Simulation summary

HHfITe [R3m], 2D form, 1L nanosheet by TASK -> electron effective mass 1.53 m_e
Ga$_{2}$S$_{2}$Se$_{2}$Zn [P1] by LDA+U -> electron effective mass 0.16 m_e
K$_{2}$O$_{4}$PTl [Imm2] by SCAN+rVV10 (remark: doubtful) -> electron effective mass 0.99 m_e
Al$_{2}$In$_{2}$STe$_{5}$ [Cm] by rVV10 (remark: doubtful) -> electron effective mass 0.13 m_e
BiCs$_{4}$O$_{5}$Sb [Cm] by SCAN+rVV10 (remark: doubtful) -> electron effective mass 1.34 m_e
MgMn$_{2}$O$_{8}$ [P$\bar{3}$m1], 2D form, 3-layer slab by r²SCAN+rVV10 (remark: doubtful) -> electron effective mass 3.72 m_e
Al$_{5}$As$_{3}$Sb$_{2}$ [Imm2] by r2SCAN -> electron effective mass 0.33 m_e
BaBi$_{3}$LiO$_{12}$Sr$_{3}$ [R$\bar{3}$m] by r2SCAN -> electron effective mass 0.33 m_e
La$_{4}$Mg$_{4}$N$_{4}$O$_{3}$S [Cm] by vdW-DF2 -> electron effective mass 0.45 m_e
ZrHf2Se3S3 [Cm] by r2SCAN (remark: doubtful) -> electron effective mass 0.58 m_e
Br$_{3}$ClI$_{4}$Zr$_{4}$ [P1] by rVV10 (remark: doubtful) -> electron effective mass 0.83 m_e
Ge$_{2}$I$_{6}$Mg [C2/m] by rVV10 -> electron effective mass 0.40 m_e
HgO$_{3}$V [P$\bar{1}$], 2D form, 2-layer slab by EV93 (remark: doubtful) -> electron effective mass 4.97 m_e
RbKAu2 [Amm2, no. 38] by r2SCAN -> electron effective mass 0.23 m_e
CaAgF3 [R3c] by HISS -> electron effective mass 0.59 m_e
Cs$_{2}$H$_{6}$IrK [Fm$\bar{3}$m] by MGGAC -> electron effective mass 0.84 m_e
Ba$_{2}$CaF$_{6}$ [Immm] by optB88-vdW -> electron effective mass 0.50 m_e
beta-quartz GeO$_{2}$ by LDA -> electron effective mass 0.40 m_e
AlAsGa$_{4}$Sb$_{4}$ [Cm] by r2SCAN -> electron effective mass 0.04 m_e
Zn4S3Te [I-42m] by PBEsol -> electron effective mass 0.15 m_e
MgO$_{6}$Sc$_{2}$Sn [P$\bar{3}$m1] by LDA -> electron effective mass 0.52 m_e
Be3ZnCd2Se3Te3 [P31m] by TASK -> electron effective mass 0.21 m_e
InS$_{3}$Sc [P2$_{1}$/m], 2D form, 2-layer slab by HSEsol -> electron effective mass 0.64 m_e
HgKTeTl [F$\bar{4}$3m] by r2SCAN -> electron effective mass 0.34 m_e